First-principles data

Within r²SCAN, ZrNb3C4 (R-3m) is found to have an average Bader charge of Zr of 1.96 e, an average Bader charge of Nb of 1.86 e and an average Bader charge of C of -1.88 e. Within r²SCAN, BiRhO3 (C2/m) is found to have an effective hole mass along a direction tilted 2° from the c axis of 0.63 m_0, a hole effective mass along [010] of 1.2 m_0 and an effective mass of holes at 2° to the bc-plane normal of 13 m_0. CaFe6Ge6 (P6/mmm) was studied in r²SCAN, where its modulus of rigidity (G) equals 82.4 GPa, its Young's modulus equals 201 GPa, its Poisson's ratio equals 0.22, its volumetric mass density equals 7.27 g/cm^3, its hydrostatic bulk modulus equals 120 GPa and its A^U equals 0.25. Sr3Ni (Cmcm) was studied in r2SCAN+rVV10, where its color coordinate L* equals 82, its CIELAB a* (+ red, − green) equals 2, its b* value equals 3 and its chroma C* equals 3. Within r2SCAN+rVV10, Ba4GeAs4 (P-43n) is found to have a bulk elastic modulus of 41 GPa. CsMgNpF6 (Imma) was studied in HSE06, where its calculated lowest direct bandgap equals 3.84 eV. Y8CSe3S3 (R-3m) was studied in r²SCAN, where its modulus of rigidity (G) equals 52.4 GPa, its Young's modulus equals 130 GPa, its Poisson's ratio equals 0.24, its volumetric mass density equals 5.03 g/cm^3, its hydrostatic bulk modulus equals 81.6 GPa and its A^U equals 0.60. KTl2GaCl6 (P-3m1) was studied in r2SCAN+rVV10, where its electron mass m* in the basal (ab) plane equals 0.61 m_0 and its effective electron mass in the c direction equals 1.7 m_0.